r2SCAN+rVV10 run on La6BiAs3P2 (C2/m) finished: DOS at EF with SOC = 0.08 per eV per atom
r2SCAN run on calcium rhodium silver antimonide Ca₂Rh₄AgSb₃ (P4̄m2) finished: DOS at EF with SOC = 0.56 per eV per atom
r2SCAN run on intermetallic Hf₃CuZn₁₂ (P4/mmm) finished: DOS at EF with SOC = 0.33 per eV per atom, cohesive energy per atom with spin-orbit coupling (SOC) = 2.66 eV/atom
r2SCAN run on intermetallic ZrTaMo (Imma) finished: DOS at EF with SOC = 0.96 per eV per atom
r2SCAN run on intermetallic Ca₃PdIn₃Sn₂ (P6̄2m) finished: DOS at EF with SOC = 0.27 per eV per atom
r2SCAN run on intermetallic Sr₅Zn₂Sn₅ (C2/m) finished: DOS at EF with SOC = 0.36 per eV per atom
r2SCAN run on scandium osmium aluminum silicide Sc₃OsAl₃Si₂ (P6̄2m) finished: DOS at EF with SOC = 0.21 per eV per atom, cohesive energy per atom with spin-orbit coupling (SOC) = 5.22 eV/atom
r2SCAN+rVV10 run on Pd₅TeSe₁₂ (C2/m) finished: DOS at EF with SOC = 0.17 per eV per atom